Simulation summary

SCAN predicts that Hg2Pb2TeSe3 (Fmm2) (remark: doubtful: it includes the strain energy of another functional's geometry) has an energy of mixing from HgPbSe2 and HgPbTe2 in the P-4m2 structure of -0.604 meV/atom.